We ran RPBE//r2SCAN+rVV10 on the reaction H(surface) + HBr(g) → Br(surface) + H2(g) on 4H-SiC(000-1), with one H on each top C atom, after replacing 1.0 H per nm² by Br (0.98 nm² cell) (remark: r2SCAN+rVV10 missed its lab check on metals; on the hexagonally stacked one of this polytype's two terraces) and found that its average reaction energy from zero to this coverage is 0.81 eV.
We ran HSE06//r2SCAN+rVV10 on the reaction H(g) → H(surface) on β-Si$_3$N$_4$(10$\bar{1}$0) with 13.6 × 10¹⁴ H atoms/cm² adsorbed on the previously clean surface (periodic surface cell, 1.32 nm² in area) (remark: not checked against measurements; a rebuilt layer, which a real surface needn't reach) and found that its average reaction energy from zero to this coverage is -3.23 eV.
We ran r2SCAN+rVV10 on the reaction 1/2 I2(g) → I(surface) on initially clean Rh(111) after adsorption of 5.4 I atoms per nm² (periodic surface cell, 0.75 nm² in area) (remark: this method missed its lab check; r2SCAN+rVV10's magnetism here may be an artefact) and found that its average reaction energy from zero to this coverage is -2.45 eV and its mean reaction energy between 4.0 nm⁻² and this coverage is -2.35 eV.
When the reaction HBr(g) → Br(surface) + 1/2 H2(g) on initially unpassivated ZrN(100) with bromine adsorbed to an areal density of 9.5 atoms/nm² (periodic surface cell, 0.84 nm² in area) is calculated with r2SCAN+rVV10 (remark: not checked against measurements), the average reaction energy from zero to this coverage is -1.93 eV.
We ran rev-vdW-DF2//r2SCAN+rVV10 on the reaction 2 N(surface) + 3 H2O(g) → 3 O(surface) + 2 NH3(g) on initially bare GaN(10-10), after replacing 2 N by 3 O at 3.0 places per nm² (periodic surface cell, 0.99 nm² in area) (remark: not checked against measurements) and found that its average reaction energy from zero to this coverage is -2.85 eV and its mean reaction energy between 2.0 nm⁻² and this coverage is -2.54 eV.
When the reaction O(g) → O(surface) on Ge(110), with one H on each top Ge atom, after adsorbing 4.4 O per nm² (1.36 nm² cell) is calculated with r2SCAN+rVV10 (remark: this method missed its lab check on metals), the average reaction energy from zero to this coverage is -5.60 eV.
We ran RPBE//r2SCAN+rVV10 on the reaction HF(g) → HF(surface, split or whole) on Si(111)-(2×2) with adatoms and rest atoms and 2.0 HF nm⁻² adsorbed on the initially clean surface (periodic surface cell, 1.53 nm² in area) (remark: r2SCAN+rVV10 missed its lab check on metals; a rebuilt layer, which a real surface needn't reach) and found that its average reaction energy from zero to this coverage is -2.72 eV and its mean reaction energy between 0.7 nm⁻² and this coverage is -2.77 eV.
When the reaction HCl(g) → HCl(surface, split or whole) on originally bare (010) face of alpha-MoO$_3$ after uptake of 5.4 HCl molecules per square nanometer (periodic surface cell, 1.29 nm² in area) is calculated with RPBE//r2SCAN+rVV10 (remark: not checked against measurements; a rebuilt layer, which a real surface needn't reach; the slab may be too thin), the average reaction energy from zero to this coverage is -0.12 eV and the mean reaction energy between 3.1 nm⁻² and this coverage is -0.31 eV.
When the reaction HCl(g) → HCl(surface, split or whole) on initially bare InP(110), after adsorbing 8.2 HCl per nm² (1.47 nm² cell) is calculated with RPBE//r2SCAN+rVV10 (remark: r2SCAN+rVV10 missed its lab check on metals; a rebuilt layer, which a real surface needn't reach), the average reaction energy from zero to this coverage is -0.73 eV and the mean reaction energy between 6.1 nm⁻² and this coverage is -0.53 eV.
When the reaction NH3(g) → N(surface) + 3/2 H2(g) on initially clean Mo(211) after adsorption of 16.5 N atoms per nm² (periodic surface cell, 0.97 nm² in area) is calculated with r2SCAN+rVV10 (remark: this method missed its lab check; a rebuilt layer, which a real surface needn't reach; its electronic state is in doubt; r2SCAN+rVV10's magnetism here may be an artefact), the average reaction energy from zero to this coverage is -0.36 eV.
We ran r2SCAN+rVV10 on the reaction 1/2 H2(g) → H(surface) on bare rutile SnO$_2$(110) after adsorption of 9.3 H per nm² (periodic surface cell, 1.29 nm² in area) (remark: not checked against measurements; a rebuilt layer, which a real surface needn't reach; sensitive to the slab's thickness) and found that its average reaction energy from zero to this coverage is -0.56 eV and its mean reaction energy between 6.2 nm⁻² and this coverage is -0.33 eV.
We ran rev-vdW-DF2//r2SCAN+rVV10 on the reaction HCl(g) → Cl(surface) + 1/2 H2(g) on initially clean Ir(100) after adsorption of 20.4 Cl atoms per nm² (periodic surface cell, 1.18 nm² in area) (remark: r2SCAN+rVV10 missed its lab check; a rebuilt layer, which a real surface needn't reach; r2SCAN+rVV10's magnetism here may be an artefact) and found that its average reaction energy from zero to this coverage is -0.20 eV.
We ran HSE06//r2SCAN+rVV10 on the reaction HCl(g) → HCl(surface, split or whole) on α-quartz SiO2(10-10) with 7.6 vicinal silanols per nm², after adsorbing 1.5 HCl per nm² (periodic surface cell, 1.31 nm² in area) (remark: not checked against measurements) and found that its average reaction energy from zero to this coverage is -0.20 eV and its mean reaction energy between 0.8 nm⁻² and this coverage is -0.18 eV.
We ran RPBE//r2SCAN+rVV10 on the reaction 1/2 Cl2(g) → Cl(surface) on initially clean Ru(10$\bar{1}$0) after adsorption of 17.4 Cl atoms per nm² (periodic surface cell, 0.92 nm² in area) (remark: r2SCAN+rVV10 missed its lab check; a rebuilt layer, which a real surface needn't reach; its electronic state is in doubt; r2SCAN+rVV10's magnetism here may be an artefact) and found that its average reaction energy from zero to this coverage is -0.98 eV and its mean reaction energy between 13.1 nm⁻² and this coverage is -0.13 eV.
We ran RPBE//r2SCAN+rVV10 on the reaction 1/2 O2(g) → O(surface) on restructured form of adsorbate-free C54-TiSi$_2$(001) after adsorbing 15.3 O per nm² (periodic surface cell, 1.57 nm² in area) (remark: not checked against measurements; a rebuilt layer, which a real surface needn't reach) and found that its average reaction energy from zero to this coverage is -3.63 eV and its mean reaction energy between 11.5 nm⁻² and this coverage is -3.94 eV.